compound	case	method	remark	⁶⁷Zn isotropic hyperfine interaction A$_{iso}$ [MHz]	b(⁶⁷Zn) (hyperfine convention A∥ = a + 2b) [MHz]
wurtzite ZnO	complex of S on the O site and S on the O site, charge +1, spin 1/2, about Cs symmetry, nucleus: Zn with 3 O at 1.94 to 1.95 Å and 1 S at 2.28 Å, 2.28 Å from the atom with the most spin, mean of 2 alike	HSE06	this charge is never the stable one; the isotropic part lacks core polarization	-6.44	-0.56